Computed values

- aqueous-phase reaction of HF, aided by H3O⁺, with the silicon nitride model compound Si(NHSiH3)(NH2)2-NH2 to break the Si–N bond, 1 M pre-complexed etchant, +3 explicit H2O, associative route: LC-ωPBE-D3(BJ)/SMD//B3LYP-D4 (remark: this method missed its lab check; ωB97M-V's Si-N barriers are far below those from measured etch rates) Gibbs free energy of activation ΔG‡ at 25 °C for the greatest climb from the reactants or any previously reached minimum 37.8 kJ mol⁻¹, log10 of the per-bond transition state theory rate in s⁻¹ at 25 °C with 1 M preformed etchant complex 6.2
- O vacancy close to the Ge(001)/Al2O3 interface, 1.4 Å into the amorphous Al2O3 film, measured from interface 1 (top (001) surface of Ge in contact with Al2O3), mixed-coordination site (1 Al, 1 Ge): TASK (remark: one site in one model; one charge is only metastable; includes a wider rearrangement of the stack; not converged with the cell's size; a lower structure may be missing; the same calculation in HSE06 missed its lab check) trap energy ET − EV for the +2/0 transition, referenced to the Ge valence band -0.41 eV
- Pd3Pb2Se2 (R-3m), r2SCAN lattice parameters and atomic positions: r2SCAN areal ballistic conductance for transport normal to the (0001) plane 0.198 ×10¹⁵ S/m², areal ballistic conductance for transport normal to the (10-10) plane 0.173 ×10¹⁵ S/m², areal ballistic conductance for transport normal to the (11-20) plane 0.170 ×10¹⁵ S/m², areal ballistic conductance for transport normal to the (10-11) plane 0.178 ×10¹⁵ S/m²
- gaseous FeBr(CO)2, name: bromodicarbonyliron: B2GP-PLYP-D3(BJ)//ωB97X-D3(BJ) (remark: not checked against measurements; spin-contaminated) anion vertical detachment energy 2.44 eV
- a 5-layer stack of MoS2 in AbA BcB CaC BcB CaC stacking, sites lettered from the bottom, anions in capitals: HSE06 on r2SCAN+rVV10 geometries (remark: not checked against measurements) absolute Γ-point VBM position (referenced to the vacuum above) -5.780 eV, share of the VBM partial charge density in layer 1 from the bottom 4 %, share of the VBM partial charge density in layer 2 from the bottom 22 %, share of the VBM partial charge density in layer 3 from the bottom 41 %, share of the VBM partial charge density in layer 4 from the bottom 27 %, share of the VBM partial charge density in layer 5 from the bottom 6 %
- perovskite SrTiO3 with 1 Mg for Ti and 2 Nb for Ti in 4 formula units, lowest arrangement found, stress-free, space group P1, pseudocubic axes a ≤ b ≤ c, single domain at 0 K and fixed strain: LDA (remark: the same calculation in r2SCAN+rVV10 missed its lab check; functionals disagree on how polar it is; the cell is polar, so this may be a frozen ferroelectric's response; omits the quantum motion that keeps real SrTiO3 non-polar) average static dielectric constant 263, static dielectric constant ε0 in the a direction 226, total (electronic + ionic) dielectric constant along b 218, static dielectric constant along c 344
- gaseous tris(N,N'-diisopropylformamidinato)yttrium (Y(iPr-fmd)3), Y atom (bonded to 6 N and 3 C), free gas-phase molecule: r2SCAN ΔSCF on r2SCAN+rVV10 geometries (remark: its lab check passed, but lacked some of these elements; its calibration, in a metal, may not carry over; less sure for a transition metal in a compound) Y 3d5/2 core-electron binding energy (CEBE) relative to vacuum after calibration to a single measured line 162.21 eV
- gas-phase dissociation Si(O)MeF⁺ → SiMeF + O⁺: ωB97M-V//ωB97X-D3(BJ) (remark: not checked against measurements) reaction energy for dissociation at 0 K 9.50 eV
- reaction CFClBr(g) → CFCl(g) + Br(g): CCSD(T)//ωB97X-D3(BJ) (remark: not checked against measurements) BDE(0 K) 1.77 eV
- a-Si:H with 10 at.% H (H12Si108 model), reaction Si-H + H2O → Si-OH + H2 of one molecule with one Si-H bond, at one 1.49 Å bond picked as typical, with the attacked Si bonded to H at 1.49, H at 1.49, Si at 2.30 and Si at 2.30 Å, and the leaving H to 1 Si: r2SCAN on r2SCAN+rVV10 geometries (remark: the same calculation in r2SCAN+rVV10 missed its lab check on reaction energies; a learned potential made the glass; some cells of the glass have a lower form) ΔEr (free gas + empty glass → reacted glass + free gaseous byproduct, < 0 if favorable) -0.42 eV
- B-doped wurtzite GaN with B on 8.33% of cation sites, film orientation (0001), -1% biaxial strain, single quasi-random Ga44B4N48 supercell, mono-domain: LDA (remark: not checked against measurements) piezoelectric stress coefficient e33 0.55 C/m2, piezoelectric stress coefficient e31 -0.53 C/m2, piezoelectric stress coefficient e15 -0.35 C/m2, e31,f -0.67 C/m2
- ordered Hf0.5Zr0.5O2 (Pc), defect pair of a missing O atom and a missing O atom, polar orthorhombic phase, Hf and Zr in alternate (001) planes, charge +1, spin 1/2, on the O site with 1 Hf and 2 Zr at a mean 2.11 Å and the O site with 2 Hf and 2 Zr at a mean 2.19 Å, about C1 symmetry, nucleus: Hf with 6 O at 2.03 to 2.24 Å, 3.91 Å from the atom with the most spin: r2SCAN on HSE06 geometries ∫(ρ↑ − ρ↓) dV over the atom's Voronoi cell 0.179 electrons